diamond cubic Si (space group Fd-3m), Ge on Si's site next to interstitial C, charge -1, spin 1/2, about Cs symmetry, nucleus: Si with 4 Si at 2.37 to 2.44 Å, 3.37 Å from the atom with the most spin / DD-PBE0 on HSE06 geometries / local spin population from Voronoi analysis: 0.037 electrons